Relaxed structures from a DFT study of randomly placed F atoms on Rh sites in Rh (Fm-3m); 5.8 per 100 lattice sites

They can include metastable forms, forms that only their symmetry keeps from distorting, and reference structures, such as a clean host or a free molecule. Many lattices were held, and may come from another functional. Learned potentials proposed many of the starting structures, and made any amorphous part.

A periodic cell (12 F and 196 Rh atoms), relaxed in PBEsol with the lattice free:
208
Lattice="3.7773 -9.4183 9.4259 3.7681 -7.5381 -11.311 13.2084 5.6531 0.0069" pbc="T T T"
Rh 16.972 -1.881 -11.286
Rh 5.659 -7.535 -9.417
Rh 11.317 -5.651 -9.408
Rh 7.531 -5.639 -9.398
Rh 9.44 -3.79 -9.414
Rh 13.194 -3.781 -9.377
Rh 16.979 -3.762 -9.397
Rh 15.086 -1.869 -9.386
Rh 5.661 -9.43 -7.53
Rh 11.302 -7.563 -7.508
Rh 3.759 -7.539 -7.53
Rh 7.547 -7.528 -7.549
Rh 9.439 -5.661 -7.542
Rh 13.202 -5.66 -7.529
Rh 16.97 -5.675 -7.533
Rh 5.66 -5.638 -7.528
Rh 11.313 -3.776 -7.541
Rh 15.108 -3.766 -7.522
Rh 13.175 -1.883 -7.534
Rh 15.092 -0.002 -7.513
Rh 9.366 -9.338 -7.443
F 8.246 -3.218 -7.053
Rh 5.648 -11.356 -5.69
Rh 7.558 -9.405 -5.653
Rh 13.2 -7.562 -5.653
Rh 5.653 -7.526 -5.687
Rh 16.977 -7.547 -5.656
Rh 7.505 -5.616 -5.687
Rh 5.668 -3.797 -5.66
Rh 13.197 -3.774 -5.659
Rh 11.296 -1.874 -5.672
Rh 9.416 -11.297 -5.622
Rh 11.277 -9.373 -5.594
Rh 3.75 -5.664 -5.625
Rh 11.352 -5.678 -5.639
Rh 15.095 -5.652 -5.636
Rh 9.507 -3.843 -5.616
Rh 16.977 -3.778 -5.649
Rh 15.088 -1.89 -5.623
Rh 7.513 -1.844 -5.606
Rh 13.229 -0.014 -5.625
Rh 15.098 1.863 -5.631
F 9.176 -7.172 -5.403
F 5.969 -9.586 -4.096
Rh 9.422 -13.183 -3.76
Rh 15.054 -11.307 -3.796
Rh 13.216 -9.457 -3.779
Rh 16.982 -9.429 -3.776
Rh 3.818 -7.589 -3.787
Rh 11.351 -7.569 -3.755
Rh 15.093 -7.554 -3.754
Rh 5.635 -5.68 -3.779
Rh 16.989 -5.657 -3.764
Rh 13.219 -5.648 -3.77
Rh 7.541 -3.79 -3.793
Rh 11.314 -3.77 -3.783
Rh 15.122 -3.766 -3.753
Rh 3.785 -3.747 -3.791
Rh 5.658 -1.874 -3.769
Rh 9.426 -1.879 -3.765
Rh 13.187 -1.909 -3.781
Rh 11.331 0.007 -3.758
Rh 13.202 1.9 -3.78
Rh 7.555 -11.336 -3.742
Rh 11.319 -11.298 -3.729
Rh 9.426 -9.423 -3.745
Rh 7.525 -7.549 -3.733
Rh 18.854 -7.533 -3.742
Rh 9.457 -5.641 -3.722
Rh 7.542 -0.036 -3.75
F 15.111 -0.037 -3.09
F 17.326 -11.728 -2.069
Rh 9.422 -15.083 -1.887
Rh 7.537 -13.201 -1.876
Rh 11.327 -13.2 -1.887
Rh 15.069 -13.199 -1.868
Rh 5.666 -11.302 -1.89
Rh 9.431 -11.305 -1.879
Rh 13.23 -11.314 -1.88
Rh 11.332 -9.458 -1.855
Rh 15.145 -9.47 -1.9
Rh 7.556 -9.405 -1.852
Rh 18.87 -9.429 -1.87
Rh 5.675 -7.56 -1.903
Rh 13.228 -7.572 -1.878
Rh 17.006 -7.567 -1.908
Rh 9.451 -7.544 -1.885
Rh 3.862 -5.652 -1.878
Rh 11.362 -5.685 -1.884
Rh 7.55 -5.642 -1.88
Rh 15.091 -5.633 -1.909
Rh 5.645 -3.788 -1.897
Rh 9.47 -3.808 -1.9
Rh 13.194 -3.78 -1.873
Rh 17.019 -3.777 -1.896
Rh 1.927 -3.68 -1.898
Rh 3.812 -1.853 -1.879
Rh 11.297 -1.896 -1.888
Rh 15.103 -1.945 -1.878
Rh 5.668 0.028 -1.875
Rh 9.414 -0.019 -1.877
Rh 13.112 -0.014 -1.893
Rh 11.315 1.89 -1.885
Rh 13.202 3.767 -1.886
F 7.324 -2.252 -1.635
F 14.897 0.225 -0.51
F 15.491 -7.315 -0.187
Rh 13.342 -9.338 -0.071
Rh 7.557 -15.059 0.015
Rh 9.399 -13.249 -0.036
Rh 7.564 -11.292 -0.002
Rh 15.117 -11.309 -0.015
Rh 16.983 -9.467 -0.017
Rh 5.644 -9.449 0
Rh 9.447 -9.411 -0.001
Rh 11.349 -7.563 0.001
Rh 3.778 -7.545 -0.006
Rh 7.558 -7.535 0.003
Rh 18.856 -7.537 0.016
Rh 5.64 -5.674 -0.002
Rh 9.469 -5.659 0.011
Rh 13.22 -5.68 0.005
Rh 17.01 -5.632 0.022
Rh 3.805 -3.752 0.026
Rh 7.579 -3.804 0.049
Rh 11.343 -3.781 0.006
Rh 15.099 -3.76 -0.004
Rh 1.886 -1.897 -0.002
Rh 9.47 -1.896 -0.001
Rh 13.199 -1.897 0.015
Rh 5.641 -1.849 0.027
Rh 3.773 0.03 0.002
Rh 7.556 -0.018 0.026
Rh 11.331 -0.002 0.008
Rh 5.661 1.892 0.013
Rh 9.43 1.884 0.021
Rh 13.166 1.929 0.027
Rh 11.36 3.735 0.027
F 10.857 -11.954 0.525
F 12.721 -10.733 1.278
Rh 7.58 -1.85 1.842
Rh 7.547 -13.194 1.901
Rh 5.68 -11.308 1.911
Rh 9.412 -11.27 1.93
Rh 7.559 -9.41 1.892
Rh 11.276 -9.381 1.93
Rh 15.113 -9.41 1.892
Rh 13.244 -7.553 1.885
Rh 5.678 -7.535 1.883
Rh 9.451 -7.524 1.91
Rh 16.999 -7.546 1.923
Rh 3.745 -5.664 1.86
Rh 11.346 -5.671 1.897
Rh 7.556 -5.642 1.865
Rh 15.099 -5.643 1.913
Rh 1.893 -3.773 1.886
Rh 5.623 -3.797 1.85
Rh 9.478 -3.777 1.883
Rh 13.227 -3.776 1.88
Rh 16.989 -3.759 1.893
Rh 3.783 -1.878 1.878
Rh 11.33 -1.886 1.888
Rh 15.094 -1.86 1.877
Rh 5.658 0.021 1.909
Rh 9.442 0.001 1.895
Rh 13.225 -0.004 1.885
Rh 11.322 1.884 1.916
F 7.201 -3.301 3.453
Rh 7.569 -11.301 3.767
Rh 5.658 -9.406 3.781
Rh 9.427 -9.396 3.797
Rh 13.213 -9.402 3.806
Rh 3.784 -7.535 3.758
Rh 7.548 -7.511 3.766
Rh 11.333 -7.532 3.787
Rh 15.099 -7.547 3.764
Rh 5.663 -5.654 3.758
Rh 13.216 -5.651 3.77
Rh 9.468 -5.633 3.755
Rh 16.996 -5.65 3.771
Rh 3.799 -3.777 3.765
Rh 11.346 -3.764 3.764
Rh 15.106 -3.757 3.77
Rh 9.468 -1.883 3.783
Rh 13.199 -1.884 3.765
Rh 11.314 -0.005 3.78
Rh 15.103 -0.001 3.76
F 8.815 -4.052 5.01
Rh 5.682 -7.508 5.648
Rh 3.78 -5.656 5.649
Rh 15.101 -5.645 5.647
Rh 15.101 -1.887 5.648
Rh 5.674 -11.321 5.665
Rh 7.553 -9.399 5.671
Rh 9.447 -7.51 5.667
Rh 13.205 -7.52 5.681
Rh 7.513 -5.623 5.679
Rh 11.311 -5.635 5.663
Rh 13.192 -3.768 5.683
Rh 16.987 -3.764 5.67
Rh 11.308 -1.912 5.66
Rh 5.658 -9.413 7.543
Rh 3.777 -7.53 7.536
Rh 7.539 -7.518 7.541
Rh 13.175 -5.685 7.52
Rh 9.442 -5.645 7.545
Rh 15.132 -3.745 7.511
Rh 11.324 -7.561 7.552

A periodic cell (12 F and 196 Rh atoms), relaxed in PBEsol with the lattice free:
208
Lattice="3.784 -7.5392 -11.3174 -11.3245 3.768 -7.5345 7.5497 11.2973 -3.7708" pbc="T T T"
Rh -3.717 1.928 -20.727
Rh -1.865 3.74 -20.718
Rh 0.022 5.644 -20.729
Rh -5.636 -1.91 -18.872
Rh 0.024 3.773 -18.86
Rh -1.876 5.607 -18.86
Rh 1.886 5.657 -18.861
Rh -3.773 0.033 -18.848
Rh -1.858 1.917 -18.84
Rh 5.654 5.609 -18.837
Rh 0 7.505 -18.849
F -2.54 3.694 -17.638
F -0.17 9.753 -17.378
Rh -5.65 -3.767 -16.972
Rh -7.55 -1.897 -16.971
Rh -3.775 -1.898 -16.984
Rh -5.63 0.002 -16.993
Rh 1.875 -0.001 -16.973
Rh -0.01 1.899 -16.959
Rh 3.757 1.859 -16.975
Rh 1.867 3.76 -16.961
Rh 5.609 3.758 -16.992
Rh -0.022 5.644 -16.966
Rh 3.768 5.636 -16.965
Rh -1.88 7.495 -16.953
Rh 1.881 7.522 -16.962
Rh -1.877 0.014 -16.95
Rh -3.77 1.889 -16.923
Rh -3.779 5.652 -16.91
F 6.192 2.241 -15.643
Rh -3.75 -3.771 -15.084
Rh -5.639 -1.913 -15.1
Rh -1.871 -1.91 -15.076
Rh 1.874 -1.856 -15.091
Rh -7.537 0.015 -15.117
Rh -3.767 -0.023 -15.082
Rh -0.019 -0.015 -15.087
Rh -5.644 1.852 -15.064
Rh -1.889 1.897 -15.072
Rh 1.878 1.882 -15.078
Rh 7.606 3.75 -15.069
Rh -3.797 3.765 -15.056
Rh -0.022 3.758 -15.095
Rh 3.756 3.758 -15.072
Rh -1.885 5.625 -15.084
Rh 1.876 5.645 -15.083
Rh 5.663 5.626 -15.06
Rh -3.778 7.52 -15.069
Rh 0.001 7.526 -15.092
Rh 3.775 7.519 -15.079
Rh -1.879 9.402 -15.072
Rh 1.876 9.395 -15.093
Rh 3.756 0.022 -15.049
F 0.36 -4.011 -14.839
Rh 5.623 0.06 -13.332
Rh 0.009 -5.727 -13.157
Rh -1.89 -3.784 -13.195
Rh 1.876 -3.777 -13.171
Rh -3.804 -1.896 -13.194
Rh -0.013 -1.877 -13.18
Rh 3.724 -1.873 -13.195
Rh -5.649 0 -13.171
Rh -1.887 -0.018 -13.192
Rh 1.886 0 -13.18
Rh -3.78 1.869 -13.18
Rh 0.003 1.869 -13.193
Rh 3.782 1.883 -13.235
Rh 7.562 1.867 -13.225
Rh 5.649 3.748 -13.195
Rh 9.443 3.735 -13.173
Rh -5.683 3.763 -13.171
Rh -1.908 3.762 -13.208
Rh 1.88 3.755 -13.193
Rh 0.003 5.641 -13.201
Rh 3.766 5.634 -13.188
Rh 7.548 5.639 -13.178
Rh -3.781 5.653 -13.181
Rh -1.885 7.521 -13.201
Rh 1.89 7.519 -13.198
Rh 5.64 7.527 -13.189
Rh -5.699 7.55 -13.161
Rh -3.802 9.405 -13.196
Rh 0.001 9.416 -13.215
Rh 3.761 9.418 -13.18
Rh -1.897 11.299 -13.195
Rh -7.517 1.821 -13.138
F 6.802 0.06 -11.411
Rh 3.779 -7.529 -11.318
Rh 1.874 -5.691 -11.288
Rh -0.017 -3.777 -11.318
Rh 3.724 -3.731 -11.342
Rh 5.672 -1.981 -11.332
Rh -1.901 -1.89 -11.315
Rh 1.877 -1.865 -11.303
Rh -7.544 -0.012 -11.284
Rh -3.765 -0.015 -11.302
Rh 0.013 -0.006 -11.303
Rh -9.398 1.903 -11.259
Rh -5.653 1.872 -11.29
Rh -1.892 1.883 -11.307
Rh 1.909 1.856 -11.309
Rh 5.624 1.936 -11.316
Rh -7.548 3.729 -11.277
Rh 3.77 3.73 -11.313
Rh 7.541 3.71 -11.313
Rh -3.778 3.771 -11.302
Rh 0.001 3.758 -11.318
Rh -5.659 5.649 -11.288
Rh -1.874 5.634 -11.306
Rh 1.888 5.626 -11.297
Rh 5.665 5.632 -11.311
Rh 9.382 5.607 -11.328
Rh -3.778 7.53 -11.3
Rh -0.005 7.521 -11.311
Rh 3.768 7.516 -11.299
Rh 7.538 7.527 -11.313
Rh -5.626 9.416 -11.292
Rh -1.888 9.394 -11.316
Rh 1.888 9.4 -11.303
Rh -3.754 11.303 -11.286
Rh -0.022 11.262 -11.281
Rh -1.898 13.192 -11.297
F 4.279 -0.205 -11.225
Rh 1.861 -3.767 -9.42
Rh 3.77 -1.96 -9.406
Rh -0.022 -1.891 -9.43
Rh -5.637 -0.036 -9.431
Rh -1.888 0.001 -9.415
Rh 1.886 -0.007 -9.411
Rh -3.795 1.888 -9.42
Rh 0.006 1.872 -9.436
Rh 3.75 1.91 -9.401
Rh -9.417 3.741 -9.42
Rh -5.658 3.778 -9.422
Rh -1.892 3.759 -9.42
Rh 1.873 3.761 -9.398
Rh 5.661 3.757 -9.415
Rh -7.541 5.619 -9.423
Rh -3.787 5.644 -9.415
Rh -0.009 5.641 -9.423
Rh 7.57 5.633 -9.412
Rh 3.782 5.651 -9.387
Rh -5.678 7.54 -9.387
Rh -1.904 7.506 -9.413
Rh 1.867 7.524 -9.427
Rh 5.67 7.512 -9.426
Rh 9.414 7.561 -9.389
Rh -3.758 9.399 -9.4
Rh -0.013 9.416 -9.444
Rh 3.777 9.4 -9.385
Rh -1.888 11.292 -9.423
Rh 1.889 11.283 -9.421
Rh 0 13.181 -9.431
Rh 5.643 0.01 -9.312
F -7.243 1.693 -9.036
Rh 1.854 -1.924 -7.567
Rh 3.802 -0.001 -7.569
Rh 3.757 7.514 -7.597
Rh 5.692 9.438 -7.552
Rh -1.889 -1.889 -7.529
Rh -3.768 -0.023 -7.514
Rh -0.018 0.002 -7.541
Rh -5.624 1.891 -7.488
Rh -1.891 1.877 -7.535
Rh 1.867 1.903 -7.539
Rh 5.644 1.901 -7.51
Rh -7.546 3.787 -7.531
Rh -3.772 3.762 -7.496
Rh -0.015 3.753 -7.532
Rh 3.763 3.775 -7.502
Rh -1.908 5.648 -7.53
Rh 1.851 5.631 -7.54
Rh 5.674 5.627 -7.543
Rh -5.669 5.658 -7.512
Rh -3.795 7.535 -7.522
Rh -0.025 7.526 -7.549
Rh 7.561 7.531 -7.545
Rh -1.9 9.421 -7.541
Rh 1.844 9.41 -7.548
Rh -0.021 11.298 -7.537
Rh 3.774 11.292 -7.522
F 2.246 -0.19 -6.029
Rh -3.8 1.864 -5.661
Rh -1.872 3.765 -5.656
Rh -0.017 5.656 -5.651
F 3.932 8.716 -5.734
Rh 7.556 9.434 -5.665
Rh 5.705 11.315 -5.655
Rh 0.012 -1.888 -5.632
Rh -1.847 0.001 -5.648
Rh 0.007 1.87 -5.626
Rh 3.765 1.916 -5.606
Rh -5.646 3.775 -5.615
Rh 1.871 3.753 -5.621
Rh -3.779 5.634 -5.629
F 3.666 6.22 -5.633
Rh 1.775 7.535 -5.622
Rh 5.761 7.522 -5.638
Rh 1.883 1.814 -3.793
Rh -0.068 3.763 -3.756
Rh 3.806 3.787 -3.811
Rh 1.819 5.674 -3.776
Rh 0.02 0.045 -3.739
Rh -1.841 1.843 -3.733
Rh 3.787 7.536 -3.687
Rh 5.699 9.425 -3.73
F 2.232 4.093 -2.298
F 0.589 2.516 -1.601

A periodic cell (12 F and 196 Rh atoms), relaxed in PBEsol with the lattice free:
208
Lattice="-0.0075 7.5343 11.329 -0.0003 -11.3021 7.553 15.074 -0.0043 -0.007" pbc="T T T"
Rh 3.767 -1.874 1.883
Rh 7.569 -1.886 1.886
Rh 15.044 -1.873 1.864
Rh 1.883 0.008 1.865
Rh 5.67 0.005 1.879
Rh 13.177 -0.012 1.855
Rh 9.406 0.073 1.87
F 10.908 -1.652 2.124
Rh 1.905 -1.889 3.721
Rh 15.064 0.044 3.741
Rh 13.157 1.864 3.731
Rh 1.884 -5.635 3.77
Rh 5.661 -5.625 3.772
Rh 9.445 -5.638 3.79
Rh 13.195 -5.634 3.772
Rh 0 -3.758 3.771
Rh 3.779 -3.756 3.767
Rh 7.545 -3.767 3.771
Rh 11.322 -3.764 3.765
Rh 5.648 -1.87 3.753
Rh 9.424 -1.886 3.792
Rh 13.219 -1.879 3.777
Rh 3.777 0.003 3.776
Rh 7.535 0.009 3.781
Rh 11.349 0.059 3.808
Rh 1.9 1.873 3.771
Rh 5.648 1.878 3.784
Rh 9.425 1.916 3.757
Rh 5.624 -7.511 5.578
Rh 3.757 -5.621 5.591
Rh 13.223 -3.745 5.646
Rh 7.572 -1.867 5.629
Rh 11.346 -1.89 5.637
F 0.377 -1.626 5.573
Rh 11.307 1.884 5.645
Rh 1.89 -7.53 5.65
Rh 9.47 -7.534 5.654
Rh 13.212 -7.532 5.65
Rh 0.01 -5.623 5.668
Rh 7.562 -5.638 5.651
Rh 11.338 -5.629 5.655
Rh 9.436 -3.77 5.683
Rh 1.876 -3.739 5.667
Rh 5.653 -3.734 5.654
Rh 3.765 -1.894 5.666
Rh 1.917 0.014 5.691
Rh 5.665 -0.009 5.666
Rh 9.432 0.012 5.678
Rh 13.201 -0.004 5.668
Rh 0.029 1.852 5.72
Rh 3.753 1.858 5.671
Rh 7.541 1.893 5.658
Rh 1.904 3.76 5.663
Rh 5.644 3.767 5.662
F 6.878 -7.786 7.345
Rh 3.78 -11.274 7.541
Rh 7.545 -11.271 7.535
Rh 1.919 -9.391 7.529
Rh 9.437 -9.387 7.529
Rh 13.192 -9.424 7.526
Rh 0.026 -7.538 7.54
Rh 11.34 -7.524 7.525
Rh 9.458 -5.663 7.516
Rh 5.736 -5.533 7.501
Rh 7.53 -3.773 7.535
Rh 11.327 -3.764 7.544
Rh 1.932 -1.934 7.55
Rh 5.654 -1.903 7.537
Rh 13.217 -1.903 7.514
Rh 0.004 0.017 7.547
Rh 5.658 1.881 7.541
Rh 9.404 1.888 7.529
Rh 13.197 1.874 7.54
Rh 0.017 3.743 7.496
Rh 3.775 3.77 7.535
Rh 7.539 3.773 7.534
Rh 11.319 3.77 7.511
Rh 5.599 -9.48 7.563
Rh 1.795 -5.7 7.573
Rh 13.225 -5.647 7.552
Rh 0.019 -3.793 7.557
Rh 9.44 -1.84 7.556
Rh 3.791 -0.02 7.56
Rh 7.559 -0.006 7.567
Rh 11.325 0.011 7.551
Rh 1.914 1.873 7.575
F 3.501 -4.324 7.719
F 4.225 -7.05 7.752
F 8.77 -7.314 8.729
F 14.905 5.236 9.215
Rh 15.07 -9.459 9.386
Rh 3.74 -9.412 9.438
Rh 11.298 -9.401 9.413
Rh 1.843 -7.601 9.426
Rh 13.17 -7.532 9.383
Rh 11.334 -5.644 9.425
Rh 5.688 -3.754 9.441
Rh 9.436 -3.764 9.416
Rh 13.238 -3.77 9.422
Rh 3.772 -1.912 9.39
Rh 7.566 -1.857 9.419
Rh 11.338 -1.906 9.375
Rh 15.035 -1.925 9.401
Rh 5.642 -0.005 9.428
Rh 13.209 0 9.426
Rh 0.004 1.902 9.44
Rh 3.759 1.875 9.434
Rh 7.521 1.892 9.416
Rh 11.373 1.927 9.418
Rh 1.914 3.734 9.442
Rh 13.155 3.74 9.442
Rh 5.642 3.774 9.424
Rh 9.422 3.76 9.415
Rh 3.751 5.649 9.439
Rh 7.541 5.645 9.431
Rh 7.557 -9.435 9.484
Rh 5.665 -7.55 9.527
Rh 3.735 -5.634 9.52
Rh 7.522 -5.647 9.471
Rh 1.834 -3.746 9.467
F 1.641 -0.373 9.544
Rh 11.319 5.649 9.456
F 9.928 0.452 9.853
F 0.262 -6.222 10.056
Rh 3.738 -7.528 11.308
Rh 7.527 -7.528 11.324
Rh 11.311 -7.519 11.286
Rh 9.444 -5.667 11.32
Rh 5.654 -5.64 11.349
Rh 13.188 -5.616 11.312
Rh 3.774 -3.764 11.303
Rh 11.317 -3.76 11.306
Rh 7.565 -3.748 11.314
Rh 15.065 -3.742 11.34
Rh 5.645 -1.879 11.315
Rh 9.394 -1.916 11.29
Rh 13.206 -1.892 11.317
Rh 3.781 0.011 11.318
Rh 7.52 -0.002 11.315
Rh 1.891 1.882 11.32
Rh 5.654 1.891 11.315
Rh 9.381 1.9 11.344
Rh 13.163 1.872 11.335
Rh 15.061 3.743 11.331
Rh 3.77 3.77 11.325
Rh 7.528 3.773 11.315
Rh 11.305 3.765 11.342
Rh 1.865 5.641 11.312
Rh 5.655 5.654 11.329
Rh 9.402 5.656 11.296
Rh 1.839 -5.626 11.377
Rh 1.898 -1.886 11.356
Rh 15.022 0.021 11.359
Rh 13.145 5.674 11.354
F 14.702 -7.898 11.625
F 11.089 -0.479 11.632
Rh 9.428 -7.534 13.181
Rh 13.16 -7.507 13.235
Rh 3.744 -5.637 13.201
Rh 7.538 -5.64 13.211
Rh 11.315 -5.645 13.202
Rh 5.656 -3.758 13.206
Rh 9.414 -3.769 13.196
Rh 13.201 -3.764 13.209
Rh 1.887 -3.73 13.211
Rh -0.007 -1.873 13.228
Rh 3.773 -1.871 13.211
Rh 7.535 -1.89 13.204
Rh 11.323 -1.924 13.25
Rh 1.884 0.017 13.191
Rh 5.66 0.01 13.205
Rh 9.373 0.025 13.242
Rh 13.203 0.02 13.228
Rh 3.768 1.885 13.198
Rh 7.528 1.897 13.215
Rh 11.31 1.922 13.207
Rh 15.065 1.904 13.206
Rh 9.405 3.734 13.186
Rh 1.881 3.772 13.199
Rh 5.653 3.772 13.203
Rh 13.172 3.792 13.212
Rh 0.006 -5.609 13.255
Rh 1.902 -5.634 15.085
Rh 5.653 -5.646 15.1
Rh 9.434 -5.636 15.088
Rh 13.165 -5.617 15.08
Rh 0.014 -3.751 15.128
Rh 3.766 -3.766 15.099
Rh 7.529 -3.766 15.101
Rh 11.302 -3.744 15.083
Rh 1.895 -1.872 15.099
Rh 5.644 -1.887 15.09
Rh 9.418 -1.888 15.09
Rh 13.198 -1.885 15.105
Rh -0.003 0.014 15.099
Rh 3.784 0.019 15.115
Rh 7.54 0.009 15.097
Rh 11.319 0.004 15.068
Rh 7.55 -1.895 16.949
Rh 1.874 -3.782 16.994
Rh 5.646 -3.765 16.979
Rh 9.422 -3.756 16.991
Rh 13.196 -3.776 16.984
Rh 0.008 -1.909 16.986
Rh 3.754 -1.876 16.987
Rh 11.316 -1.884 16.976
Rh 0.001 -3.79 18.843
Rh 11.297 -3.758 18.859
